{"formula": "trigonal Br6 Li2 Pd1", "sg": "P3̄1m", "case": "neutral vacant lithium site, 27-atom cell, from the pure elements", "xc": "r2SCAN+rVV10", "E_form [eV]": 4.44}
{"formula": "orthorhombic B3 Ti2", "sg": "Cmcm", "case": "neutral vacant boron site (site 1 of 3), 50-atom cell, B-rich", "xc": "HSE06", "remark": "doubtful: it includes the strain energy of another functional's geometry", "E_form [eV]": 3.92}
{"formula": "cubic Ir7 Zn1", "sg": "Fm3̄m", "case": "neutral vacant zinc site, 32-atom cell, Zn-rich", "xc": "r²SCAN", "E_form [eV]": 2.07}
{"formula": "trigonal Hf3 N2 Sc1", "sg": "P3̄m1", "case": "neutral scandium-on-hafnium antisite defect, 36-atom cell, from the pure elements", "xc": "r²SCAN", "E_form [eV]": -0.03}
{"formula": "orthorhombic P3 Pd1 Si2", "sg": "Imm2", "case": "neutral native silicon interstitial, 30-atom cell, from the pure elements", "xc": "optB88-vdW", "remark": "doubtful: it includes the strain energy of another functional's geometry", "E_form [eV]": 2.99}
{"formula": "monoclinic Ge7 Mn2 Y3", "sg": "P2/m", "case": "neutral vacant manganese site, 24-atom cell, from the pure elements", "xc": "r²SCAN", "E_form [eV]": -0.88}
{"formula": "trigonal Bi2 Sb4 Se3 Te6", "sg": "P3m1", "case": "neutral vacant antimony site (site 2 of 4), 45-atom cell, from the pure elements", "xc": "r2SCAN+rVV10", "E_form [eV]": 1.82}
{"formula": "rhombohedral Al5 As2 Sb3", "sg": "R3m", "case": "neutral vacant aluminum site (site 5 of 5), 40-atom cell, from the pure elements", "xc": "SevenNet-0 (machine-learned potential)", "E_form [eV]": 1.34}